DFT results

* L12 MnNi3 (space group Pm-3m): DFT-r2SCAN lattice constant a 3.548 Å [experiment: a = 3.59 Å (L1_2)]